DFT results

monoclinic Cr2MnAg2S6(110) surface in C2/m, No. 12, 10.1 Å film / LDA+U / magnetization M 0.82 μ_B/atom
orthorhombic CoFe3Mn(100) surface in Imm2, No. 44, 6.0 Å film / SCAN+rVV10 / magnetization M 2.73 μ_B/atom
RhFe2Zr3, (110) surface slab, about 9 Å thick ({110} on the underlying cubic axes), with Ni for the outermost Fe / r2SCAN meta-GGA / magnetization M 0.13 μ_B/atom
tetragonal distrontium iridium tetroxide in I4/mmm, No. 139 / DFT (PBEsol) / magnetization M 0.01 μ_B/atom; vs lab value: Sr2IrO4 (I41/acd): saturation moment per atom = 0.0071 μB (polycrystal, 5 K, weak ferromagnet, moment at 70 kOe, vibrating sample magnetometer)
orthorhombic CuPd3Fe(100) surface in Cmcm, No. 63, 7.8 Å film / r2SCAN meta-GGA / magnetization M 0.87 μ_B/atom
V4WRu, (110) film, about 8 Å thick, with Rh for the outermost Ru / DFT-LDA / magnetization M 0.01 μ_B/atom
rhombohedral CrRbSe2(11-20) surface in R-3m, No. 166, 3.8 Å film / mBEEF / magnetization M 0.75 μ_B/atom
monoclinic wolframite-type copper tungstate(001) surface, 7.5 Å film / AM05 (remark: not the ground state; doubtful: the smearing may have much effect on the result) / magnetization M 0.00 μ_B/atom
cubic CrNaK2H6(110) surface in Fm-3m, No. 225, 8.5 Å film / HSE06 hybrid DFT / magnetization M 0.30 μ_B/atom
tetragonal Ni8Sb(001) surface in I4/mmm, No. 139, 3.6 Å film / DFT (PBEsol) / magnetization M 0.40 μ_B/atom
monoclinic VMn2S4 in C2/m, No. 12 / DFT (PBEsol) / magnetization M 0.73 μ_B/atom
Sr2CoTcO6 in I4/m, (100) surface, 8.2 Å film / N12 (remark: not the ground state) / magnetization M 0.20 μ_B/atom
tetragonal Co5Rh4(100) surface in I4/mmm, No. 139, 7.7 Å film / DFT (PBEsol) / magnetization M 1.19 μ_B/atom
KFeAs in P4/nmm / DFT-LDA / magnetization M 0.00 μ_B/atom
Zn5Mn2, (001) surface slab, about 10 Å thick ({11-23} on the underlying hexagonal axes), with Fe for the outermost Mn / DFT-LDA / magnetization M 0.74 μ_B/atom
tetragonal Rh12Mn2WCr in I4/mmm, No. 139 / DFT (PBEsol) / magnetization M 0.42 μ_B/atom